{"formula": "CsKMnF4", "sg": "I4mm, tetragonal", "xc": "GGA-PBEsol", "m_h* (harmonic average over directions) [m_0]": 1.199, "largest local magnetic moment (spin contribution) [Bohr magnetons]": 4.443}
{"formula": "SrLa2FeO6", "sg": "R-3, rhombohedral", "xc": "PET-OMat-S (machine-learned potential)", "remark": "without LO-TO splitting", "highest Γ-point phonon frequency [cm⁻¹]": 490}
{"formula": "YInGaN3", "sg": "Imm2", "case": "on the lattice of YInAlN3", "xc": "HSE06@PBE", "computed E_gap [eV]": 1.84}
{"formula": "V10Sn3Si3", "sg": "P-62m", "xc": "GGA-PBE", "density of states within about 0.4 eV of the Fermi energy [states/eV per atom]": 0.856}
{"formula": "SnSb2S2Te2", "case": "sheet, +1% biaxial strain in its plane", "xc": "GGA-PBE", "remark": "doubtful", "conduction band minimum below the vacuum level [eV]": 4.23}
{"formula": "HfTi4C2N3", "sg": "R3m, rhombohedral", "case": "+1% biaxial strain in the (0001) plane, other dimensions held", "xc": "PET-OMat-S (machine-learned potential)", "strain energy [meV atom⁻¹]": 3.893, "average of the two in-plane principal stresses (tension taken as positive) [GPa]": 5.921}
{"formula": "Li2PbMgP2O8", "sg": "P-3, trigonal", "case": "+1.6% uniaxial strain along [11-20], other dimensions held", "xc": "GGA-PBE", "⟨d_NN⟩ [Å]": 1.746, "d_min(Mg–first shell) [Å]": 2.117, "maximum first-shell bond length around magnesium [Å]": 2.145}
{"formula": "3C-silicon carbide", "sg": "F-43m, cubic", "case": "-2% biaxial strain in the (111) plane", "xc": "GFN1-xTB (tight binding)", "strain energy [meV atom⁻¹]": 14.37, "average of the two in-plane principal stresses (tension taken as positive) [GPa]": -10.52}